DFT results

1. monoclinic hafnium dioxide (space group P2$_1$/c, no. 14), point defect $\mathrm{W_{Hf}}$, charge +1, spin 1/2, about C1 symmetry, nucleus: Hf with 7 O at 2.03 to 2.23 Å, 3.92 Å from the atom with the most spin: r2SCAN on HSE06 geometries local spin population from Voronoi analysis 0.006 electrons
2. a-In–Ga–Zn–O with cation ratio In:Ga:Zn = 4:1:1, O atom (neighbours In at 2.14 Å (which has 5 O), In at 2.18 Å (5 O), In at 2.22 Å (4 O), In at 2.23 Å (5 O); 2.48 Å from the defect) at an O vacancy (charge 0; the missing O was bonded to 3 In; nearest metals In at 1.5 Å, In at 1.9 Å, In at 2.9 Å, In at 3.5 Å and In at 3.7 Å): r2SCAN with half a core hole (remark: such values missed their lab check; a learned potential made the glass; the structure isn't a minimum in HSE06) O K-edge NEXAFS onset shift referenced to the same atom without the defect -0.49 eV, O K-edge NEXAFS centroid shift referenced to the same atom without the defect -0.37 eV